{"formula": "CH2CO(ads) → CH2C(ads) + O(ads) on the Ir(211) surface", "xc": "RPBE//rev-vdW-DF2", "remark": "not checked against measurements", "reaction energy with each species adsorbed separately [eV]": -0.34}
{"formula": "dissociation of adsorbed RuCl(CO)2 into adsorbed RuCl(CO) and CO on the Al-terminated RuAl(100) surface", "xc": "r2SCAN+rVV10//rev-vdW-DF2", "remark": "this method puts whole depositions too far uphill", "reaction energy with each species adsorbed separately [eV]": 1.32}
{"formula": "bare W(110) slab", "case": "reaction Hf(NMe2)4 → C8H23HfN4* + H* (by C-H scission; Hf(NMe2)4 = tetrakis(dimethylamido)hafnium) at a full inhibitor layer of pyrrole (bound by pyrrole → C4H4N* + ½ H2; 4.7 per nm²), 1.48 nm² surface unit cell", "xc": "optB88-vdW//r2SCAN+rVV10", "remark": "not checked against measurements; a product has no bond to the surface, and might desorb", "reaction energy from the separated reactants to the adsorbed products [eV]": -0.17}
{"formula": "the reaction H2O* + I* → HI* + OH* on Si-terminated TaSi2(10-12)", "xc": "r2SCAN+rVV10//rev-vdW-DF2", "remark": "not checked against measurements; the surface itself rearranges", "reaction energy with each species adsorbed separately [eV]": 0.65}
{"formula": "decomposition of chemisorbed or physisorbed AlCl2I to surface-bound AlClI and Cl on Al/Rh-terminated RhAl(110)", "xc": "optB88-vdW//rev-vdW-DF2", "remark": "this method puts whole depositions too far uphill; a pose with a barely broken bond is lower", "reaction energy with each species adsorbed separately [eV]": 0.06}
{"formula": "elementary step CHCHCCHCH* + * → CHCHCCH* + CH* on Mo(110)", "xc": "r2SCAN+rVV10//rev-vdW-DF2", "remark": "not checked against measurements", "reaction energy with each species adsorbed separately [eV]": -0.83}
{"formula": "the reaction SiH2F2* → SiHF2* + H* on Co/Si-terminated CoSi(100)", "xc": "rev-vdW-DF2", "remark": "not checked against measurements", "reaction energy with each species adsorbed separately [eV]": -0.20}
{"formula": "non-crystalline Ta2O5 with 4.7 surface OH groups per square nanometer", "case": "reaction HfI4 → HfI3* + I*, 1.27 nm² surface unit cell", "xc": "optB88-vdW//r2SCAN+rVV10", "remark": "not checked against measurements; one patch of a glass that a learned potential made; the slab has a lower form", "reaction energy before product desorption, relative to the separated reactants, with the surface annealed [eV]": -1.97}